Ag₈SbAsP [C2, No. 5]
functional: DFT-r2SCAN
calculated bandgap energy: 0.00 eV

ordered MgSe₀.₅Te₀.₅ [R3̄m, No. 166], (112̄0)-oriented surface, 10.0 Å thick film
functional: HISS
calculated bandgap energy: 1.49 eV